Computed values

Q: What does r2SCAN+SOC give for Sr2AgZn (P4/mmm)?
A: The density of states within about 0.2 eV of the Fermi level is 0.792 states/eV per atom and the mean Fermi velocity is 4.950 10⁵ m/s.